AlInPO5 (P1) / r²SCAN+rVV10 (remark: doubtful: it includes the strain energy of another functional's geometry) / formation energy: -2.53 eV per atom
Cs2CdCl2F2 (I4/mmm) / DFT-PBE / formation energy: -2.03 eV per atom
YZrRu2Cu2 (P3m1) / DFT-PBEsol / formation energy: -0.24 eV per atom
In2SeS (R3m) / DFT-PBE (remark: doubtful: it includes the strain energy of another functional's geometry) / formation energy: -0.52 eV per atom